First-principles data

With ωB97M-V//r2SCAN+rVV10, we obtain for the etch step (*O)2SiF2 + HF(g) → (*O)SiF3 + *OH (HF breaking the Si-O back bond; once the site has reacted with 1 HF) on amorphous SiO2 with 4.1 OH per nm² (at a site where one Si atom starts bonded to F at 1.57, F at 1.57, O at 1.61, O at 1.61 Å, 1.45 nm² cell) (remark: not checked against measurements; one patch of a glass that a learned potential made; one site of one small amorphous model; the surface is metastable, as it has a lower form) an adsorption energy before reaction (negative if bound) of -0.66 eV, a reaction energy (from the separated reactants to the product) of -0.53 eV and a reaction energy (from the separated reactants to the product, at the best site found) of -0.58 eV.
With HSE06-D3(BJ)//r2SCAN+rVV10, we obtain for the reaction O-H* + HfCl4 → O-HfCl3* + HCl (first ligand exchange) on Si(111), with one OH on each top Si atom (1.15 nm² cell) (remark: not checked against measurements) an adsorption energy before reaction (negative if bound) of -1.17 eV, a reaction energy (from the separated reactants to the separated products) of -1.14 eV, a reaction energy (from the separated reactants to the adsorbed products, before desorption) of -1.21 eV and a desorption energy of the gaseous product of 0.07 eV.